First-principles data

Task: estimate the HSE06 on r2SCAN geometries result for an O atom (bonded to 1 In, 2 Ga and 1 Zn at 1.87 to 2.36 Å) in amorphous InGaZnO4 of low density (5.53 g/cm³) (defect-free, quenched sample 8) (remark: such values missed their lab check; a learned potential made the glass).
Answer: ¹⁷O QCC (C_Q) -1.29 MHz